First-principles data

Cs4GeSe4 (P-43n) by r2SCAN+rVV10 -> modulus of elasticity in shear 5 GPa, Young's modulus 15 GPa
W5IrC4 (P-6m2) by r²SCAN -> total magnetic moment per atom 0.00 μ_B/atom
TiO2 (P42/mnm) by a learned potential, harmonic, on a structure that the potential relaxed and DFT didn't -> frequency of the softest zone-centre optic mode with a machine-learning interatomic potential (negative when imaginary) 28 cm-1, MLIP highest zone-center phonon frequency without the non-analytical correction 829 cm-1, phonon ω_min over cell-doubling q (ML potential, < 0 if imaginary) 42 cm-1, MLIP minimum phonon frequency ω_min (negative if imaginary, otherwise 0) 0 cm-1, maximum phonon frequency (machine-learning potential) 873 cm-1, mean phonon frequency ⟨ω⟩ (MLIP) 383 cm-1; vs observed: highest zone-centre phonon = 826 cm⁻¹ (rutile, B2g, highest Raman-active mode)
Hf4Ti2RhIr5Bi2Sb4 (P-4m2) by r²SCAN -> theoretical energy band gap 1.20 eV
ordered BeSe0.8S0.2 (I-4) by HSE -> theoretical energy band gap 3.55 eV
Pt17Co12 (I-43m) by GGA-PBEsol -> mean spin polarization of the phonon-limited electrical conductivity 92 %, phonon-limited current spin polarization P, maximized over direction 92 %, magnitude of the mean spin polarization P of the phonon-limited conductivity 92 %, phonon-limited resistivity along the most conductive direction at room temperature 27.85 μΩ cm
NaSbSe2 (R-3m) by HSE -> assured valence-band Fermi surface complexity factor Nv*K* from HSE06 8.6, assured valence-band density of states effective mass at the HSE06 level 3.29 m_0, HSE06 Fermi surface complexity factor for electrons 1.4, minimum eigenvalue of the electron effective mass tensor at the HSE06 level 0.15 m_0, me* (HSE06, heaviest direction) 1.04 m_0, smallest HSE06-calculated vertical energy difference between the electron band and the next band near the CB edge 1.14 eV
SnCo3Ge2 (P6/mmm) by r²SCAN -> volume 14.3 Å^3/atom
Cu2AgPSe4 (Pmn21), (230) face by r²SCAN (remark: perhaps lowered by a distortion) -> surface energy 0.24 J/m2
LuTe (P63/mmc) by r2SCAN+rVV10 -> bulk elastic modulus 72 GPa
TaMg2LaN4 (I-42m) by DD-RSH-CAM with spin-orbit coupling -> theoretical energy band gap 3.92 eV
Pd2BaSb2 (P4/nmm), (113) face by r²SCAN -> surface energy 0.68 J/m2
SnPt6Ti (Fm-3m) by linear response in r2SCAN -> electron-phonon mass enhancement parameter λ at the r2SCAN level 0.14
Ni5Mn5Li3Ge5 (C2) by r²SCAN -> theoretical energy band gap 0.00 eV
macedonite (TiPbO3) by r2SCAN+rVV10 -> E_f -2.60 eV atom⁻¹; vs observed: formation enthalpy = -286.5 kcal/mol, or -2.485 eV/atom (distorted CaTiO3 type, 298 K)
TaWNi2B2 (P21/m) by r²SCAN -> volume 10.5 Å^3/atom
Ti2CN (R-3m) by r²SCAN -> r2SCAN resistivity of a square wire of width 8 nm at room temperature 24.1 μΩ cm
Be4Au3Pd (R3) by r²SCAN -> volume 12.6 Å^3/atom
α-GaTe by r2SCAN+rVV10 -> modulus of elasticity in shear 15 GPa, Young's modulus 37 GPa
Sc3Cu3Sb4 (I-43d), temperature: 300, bands: hse06, carriers: holes, doping: 19 by AMSET without the carriers' screening of phonons (r2SCAN's bands fitted to HSE06's, with spin-orbit coupling) -> thermoelectric power from AMSET for 10¹⁹ holes/cm³ at room temperature 368 μV K⁻¹, AMSET power factor S²σ at optimal hole doping at room temperature 54.6 μW/(cm K²), p-type PF_max (AMSET, best axis, 300 K) 54.6 μW/(cm K²), AMSET p-type PF_best/PF_worst at room temperature and the optimal doping for the best axis 1.0, figure of merit zT at room temperature and optimal hole doping, using an assumed value of κl 0.87
Bi2SnCs5P (P21/c), temperature: 300 by Boltzmann equation in r2SCAN+rVV10 -> direction-averaged lattice thermal conductivity κL at room temperature from dispersion-corrected r2SCAN 0.25 W m-1 K-1, lattice thermal conductivity along the least conductive direction at room temperature (BTE, r2SCAN) 0.21 W m-1 K-1, max/min LTC anisotropy at room temperature (DFT-r2SCAN + BTE) 1.25, average relative linewidth ⟨Γ/ω⟩ at room temperature from the r2SCAN phonon Boltzmann equation 5.77 %, fraction of the phonon thermal conductivity carried by interband tunneling at room temperature (r2SCAN BTE) 49.90 %
Pd3CaO6 (Cmmm) by r2SCAN, at 300 K with vibrations -> phonon-corrected volume V at room temperature from the r2SCAN meta-GGA 11.75 Å^3/atom
TaTiS4 (P2/m) by r2SCAN+rVV10, from the Fermi surface -> average plasma frequency 3.55 eV
CdDyCsSe3 (Cmcm) by r2SCAN+rVV10 (remark: 4f moments left out) -> total magnetic moment per atom 0.00 μ_B/atom